[r²SCAN] GdMgPd in P-62m: energy of formation = -0.65 eV/atom